First-principles data

Carbon at the nitrogen position complexed with boron at the aluminum position in AlN (Cs-symmetric defect, net charge +2) was studied in HSE06 at r²SCAN's lattice, where its average B–N bond length over 2 bonds to the defect B equals 1.502 Å and its C-B bond distance at the defect site equals 1.542 Å.